Computed values

InGaPAs (P-4m2, tetragonal), neutral arsenic-on-phosphorus antisite defect (As_P) (next to 4 Ga), 32-atom cell, from the pure elements by vdW-DF-cx (remark: doubtful: it includes the strain energy of another functional's geometry) → formation energy 0.06 eV
W2Mo4C5Si (P3m1, trigonal), neutral tungsten-on-molybdenum antisite defect (W_Mo) (site 4 of 4), 48-atom cell, from the pure elements by DFT (r2SCAN) → formation energy -0.04 eV
LiLuTe2 (P-3m1, trigonal), neutral tellurium vacancy defect (Vac_Te), 36-atom cell, from the pure elements by DFT (PBEsol) → formation energy 3.71 eV
In3AlP2Sb2 (Amm2), neutral Al-on-In antisite (site 2 of 2), 32-atom cell, from the pure elements by rev-vdW-DF2 (remark: doubtful: it includes the strain energy of another functional's geometry) → formation energy -0.64 eV
Ge2BiGaTe5 (R3m, rhombohedral), neutral germanium-on-bismuth antisite defect (Ge_Bi), 36-atom cell, from the pure elements by r2SCAN+rVV10 → formation energy 0.29 eV
WMo8Pt3 (P2/m, monoclinic), neutral platinum-on-molybdenum antisite defect (Pt_Mo) (site 5 of 5), 24-atom cell, from the pure elements by PET-OMAD-S (machine-learned potential) → formation energy -0.74 eV
TiTaFeCo (F-43m), neutral Ta-on-Co antisite, 32-atom cell, from the pure elements by SevenNet-0 (machine-learned potential) → formation energy 1.33 eV
VW4Ge2Si8 (Fmm2, orthorhombic), neutral germanium-on-tungsten antisite defect (Ge_W) (next to 3 Ge and 7 Si), 45-atom cell, from the pure elements by r2SCAN+SOC (remark: doubtful: it includes the strain energy of another functional's geometry) → formation energy 4.61 eV